Y-Sc-Zn compound Y2ScZn2 in Immm; r2SCAN meta-GGA; colour CIELAB (L*): 75; colour CIELAB (a*): 2; colour CIELAB (b*): 5; colour CIELAB (C*): 5
ytterbium palladium germanide YbPdGe in Imm2; r2SCAN meta-GGA; resistivity times mean free path along worst axis: 38.5 ×10⁻¹⁶ Ω m²; spin polarisation of current: 6 %
Cu2AgAu9 in P4/mmm; r2SCAN meta-GGA; unscreened plasma energy of free electrons: 7.56 eV; least unscreened plasma energy over polarisations: 7.46 eV; plasmonic quality −ε1/ε2 at 633 nm: 2.4; sunlight absorbed by an opaque piece: 21 %; daylight through a 10 nm film: 51 %; width of hyperbolic range: 0.00 eV
zirconium niobium boride ZrNb2B6 in P6/mmm; r2SCAN meta-GGA; permittivity at 633 nm (ε1): -10; permittivity at 633 nm (ε2): 14